Within r2SCAN, monoclinic F2 H2 Sn1 in C2/c, No. 15 is found to have an electron effective mass m* of 0.88 m_e.

PbSr4O5 in C2/m was studied in PBEsol (remark: doubtful), where its electron effective mass m* equals 1.67 m_e.

monoclinic Ca1 F1 Se1 in C2/m, No. 12 was studied in HSEsol+SOC, where its electron effective mass m* equals 0.68 m_e.

Within rev-vdW-DF2, 1T-HfSe2 (uniaxial ε_[1-100] = +4.5%, ε⊥ = 0) is found to have an electron effective mass m* of 0.44 m_e.